DFT results

bare α-Al2O3(0001), reaction Al* + In(CH3)3(g) → [1 In in Al's place]* + Al(CH3)3(g) at a top Al atom (originally bonded to 3 O), 1.37 nm² cell by ωB97M-V//r2SCAN+rVV10 (remark: not checked against measurements) -> reaction energy for the conversion step 3.26 eV
Si–N scission by HF(aq) at SiF2-NH in cyclo-SiF2NH(SiH2NH) (Si3N4 cluster model), 3 further explicit waters, etchant at 1 mol/L, a second alternative to the lowest path found, associative path by r2SCAN-D4/SMD//B3LYP-D4 (remark: this method missed its lab check; ωB97M-V's Si-N barriers are far below those from measured etch rates) -> Gibbs free energy barrier at 25 °C (largest rise from the reactants or any preceding minimum) 53.6 kJ/mol
clean Ge(001)-2×1, band of the Si-C stretch of CH3 bonded to Si (mixed with the wag of SiH2 bonded to C and Ge; one mode per cell) at the reacting site after the step SiH3CH3(g) → SiH2CH3* + H* (at the two atoms of one dimer (bare Ge and bare Ge)), 2.6 nm² cell by r2SCAN+rVV10 (remark: not checked against measurements; the product may have lower forms) -> per-cell infrared absorption intensity for light polarized normal to the surface 13 km/mol
HfZrO4 in Pc, Pt on Hf's site, polar orthorhombic phase, Hf and Zr in alternate (001) planes, charge -3, spin 1/2, about C1 symmetry, nucleus: O with 2 Zr at 2.05 to 2.19 Å and 1 Hf at 2.15 Å, 2.64 Å from the atom with the most spin by DD-PBE0 on HSE06 geometries (remark: this charge is never the stable one; the sign means little, as η is near 1) -> oxygen-17 quadrupole coupling constant (QCC) -1.30 MHz
AlSb (F-43m) with C on 6.25% of the Al sites (1.1×10²¹ cm⁻³), periodic array of neutral dopants, at the undoped r2SCAN+rVV10 lattice, no spin-orbit coupling by TASK on r2SCAN geometries (remark: not checked against measurements; one dopant per cell can't show mixed charge states) -> host-band free-carrier count per dopant 0.00
atomic I adsorbed on Si-terminated NiSi2(111) precovered with 5.2 CH2CHCH2 per nm², 1.15 nm² cell by r2SCAN+rVV10//rev-vdW-DF2 (remark: the same calculation in rev-vdW-DF2 missed its lab check on clean surfaces; the surface itself rearranges; the layer has a lower arrangement that the search missed; the search may have missed a lower arrangement of the layer) -> adsorption energy ΔE_ads (exothermic negative) -2.33 eV, ΔE_ads relative to the clean surface (positive = weaker adsorption) 0.26 eV
(101)-oriented alpha-cristobalite SiO2 with 4.9 Q3 Si-OH surface sites per nm², band of the bend of OH bonded to Si (the highest in wavenumber of 3 such; one mode per cell) at the reacting site before the step Sn-O-H* + HfCl4 → Sn-O-HfCl3* + HCl (earlier: SnCl4 binds at O-H and loses Cl as HCl, then H2O replaces the grafted group's Cl with OH, releasing HCl (three times)), 1.6 nm² cell by DFT (PBEsol) (remark: not checked against measurements; rough, from few k-points) -> sum of the two in-plane components of the infrared intensity per cell 40 km/mol
free pair of neutral osmium and thallium atoms, lowest electronic state found, spin-unrestricted by scalar-relativistic r2SCAN -> net number of unpaired electrons at 0.5 Å 1, net number of unpaired electrons at 0.6 Å 1, net number of unpaired electrons at 0.7 Å 1, net number of unpaired electrons at 0.8 Å 1, net number of unpaired electrons at 0.9 Å 1, net number of unpaired electrons at 1 Å 1